Formula & Space group & Case & Theory & Remark & Result \\
\hline
triclinic ordered Ge0.4Si0.6C & #1 & bismuth-on-germanium substitution (Bi_Ge) (next to 1 C), 1 in 8 & hybrid DFT (HSE06) & - & density of states within about 0.4 eV of the Fermi level 0.113 states/eV per atom \\
rhombohedral ScFe2SnO6 & #146 & bismuth-on-tin substitution (Bi_Sn), 1 in 4 & hybrid DFT (HSE06) & - & density of states within about 0.4 eV of the Fermi level 0.012 states/eV per atom; largest spin moment on one atom 4.119 μB \\
tetragonal MgRh4Zn2In & #123 & - & WC & - & density of states within about 0.4 eV of the Fermi level 0.577 states/eV per atom \\
AuZn & P213 & - & r2SCAN+D4 & - & density of states within about 0.4 eV of the Fermi level 0.231 states/eV per atom \\
hexagonal Ti6BSb2 & #189 & - & TM & - & density of states within about 0.4 eV of the Fermi level 0.651 states/eV per atom \\
CaHf4S8 & R-3m & - & hybrid DFT (HSE06) & - & density of states within about 0.4 eV of the Fermi level 0.276 states/eV per atom \\
La3Cu4Zn7 & C2/m & - & v2-sregTM & - & density of states within about 0.4 eV of the Fermi level 0.563 states/eV per atom \\
hexagonal La6RuNi4Al3Sn & #187 & neutral antisite ruthenium on the aluminum sublattice (Ru_Al), 30-atom cell & SG4 & doubtful: the average over energy may be far from the value at the Fermi level itself, and can even change the other way & density of states within about 0.4 eV of the Fermi level 0.860 states/eV per atom \\